RbAu5 (P6/mmm)
functional: r²SCAN+D4
density of states within about 0.2 eV of the Fermi energy: 0.213 states/eV per atom

Ga2SeTe2, ultrathin sheet, on the lattice of Sb2SeTe2
functional: LDA
density of states within about 0.2 eV of the Fermi energy: 0.680 states/eV per atom